DFT results

Within DFT (PBEsol), Hf2Ti3VN6 (space group P-3m1) is found to have a ΔHf of -1.74 eV per atom.

Within DFT (PBEsol), Ta2CrIr (space group P4/mmm) (ε_biax = -3.6% in the (001) plane, all other strains zero) is found to have a lowest optical-branch frequency at the BZ center (negative for an imaginary mode) of 121.7 1/cm.